{"formula": "thermal Ru ALD on Ru(0001) using sequential pulses of CpRu(CO)2Et, O₂ and CH₃OH", "case": "doses: 10 Pa for 2 s then 100 Pa for 10 s then 100 Pa for 10 s, with 5 s purges", "xc": "a mean-field microkinetic model on RPBE//rev-vdW-DF2 (worse than guessing on published processes)", "remark": "this model missed its lab check; the model has no sink for the precursor's carbon, so any that stays limits growth", "lower limit of the ALD temperature window (scanned from 50 to 400 °C) [°C]": 275}